First-principles data

Nb5Se4 [I4/m], Pt substituting for Nb (12-fold site), 10% Pt
functional: r²SCAN
density of states within about 0.4 eV of the Fermi level: 0.499 states/eV per atom